Simulation summary

PBEsol on HSE06 geometries gives Zr on Si's site next to a vacancy of Si in α-quartz SiO2 in P3221 (charge -1, spin 1/2, about C1 symmetry) a net spin on all the O atoms of 1.00 electrons, a net spin on all the Si atoms of 0.01 electrons and a net spin on all the Zr atoms of -0.01 electrons.